DFT results

Calculations on Sr4MnTi3O12 (Im-3m) with r²SCAN+U yield an energy above hull of 3 meV/atom and a density of 5.26 g/cm³.

With r²SCAN+U, we obtain for CsNaNpCl6 (P-31c) an other spins edge below the valence band top of 0.62 eV and an other spins edge above the conduction band bottom of 0.65 eV.

Calculations on Dy3Ru2Ge3 (Cmcm) with DFT (r2SCAN) yield an electrons per atom (filled shells, Ge 4p) of 2.9 and a band centre from the Fermi level (filled shells, Ge 4p) of -2.93 eV.

Calculations on Ni2SiO4 (Pnma) with r²SCAN+U shifted to the HSE06 gap yield an onset of direct absorption at 1 per μm of 5.31 eV, a theoretical onset above band gap of 0.19 eV, an onset of direct absorption at 10 per μm of 5.56 eV, a direct absorption at 589 nm of 0.00 per μm and an efficiency of an ideal solar cell 0.5 μm thick by direct absorption of 0.0 %.

Calculations on delta1-molybdenum mononitride with DFT (r2SCAN) yield an elastic constant (C11) of 639 GPa, an elastic constant (C12) of 186 GPa, an elastic constant (C13) of 238 GPa, an elastic constant (C33) of 758 GPa and an elastic constant (C44) of 127 GPa.

With r²SCAN shifted to the HSE06 gap, we obtain for hexagonal perovskite RbMgH3 (P63/mmc) an onset of direct absorption at 1 per μm of 4.90 eV, a theoretical onset above band gap of 1.26 eV, an onset of direct absorption at 10 per μm of 5.69 eV, a direct absorption at 589 nm of 0.00 per μm and an efficiency of an ideal solar cell 0.5 μm thick by direct absorption of 0.0 %.

Calculations on Rb2KMnH6 (Fm-3m) with DFT (r2SCAN) yield a volume of 15.6 Å³ per atom.

Calculations on TbIr4B4 (P42/n) with DFT (r2SCAN) yield a bulk modulus of 251 GPa.

With r²SCAN+U, we obtain for cerium(III) oxide (Ce2O3) (P-3m1) an elastic constant (C11) of 219 GPa, an elastic constant (C12) of 129 GPa, an elastic constant (C13) of 86.5 GPa, an elastic constant (C33) of 143 GPa, an elastic constant (C44) of 64.4 GPa and an elastic constant (C14) of 31.8 GPa.

Calculations on SmAgAs2 (Pnma) with DFT (r2SCAN) yield an elastic constant (C44) of 67.9 GPa, an elastic constant (C55) of 44.1 GPa and an elastic constant (C66) of 44.1 GPa.

Calculations on Er2CuGe6 (Amm2) with DFT (r2SCAN) yield a formation energy of -0.42 eV per atom.

With DFT (r2SCAN), we obtain for Er7Au2Te2 (C2/m) an elastic constant (C44) of 40.8 GPa, an elastic constant (C55) of 35.7 GPa, an elastic constant (C66) of 42.3 GPa, an elastic constant (C15) of -0.1 GPa, an elastic constant (C25) of 1.2 GPa and an elastic constant (C35) of 1.4 GPa.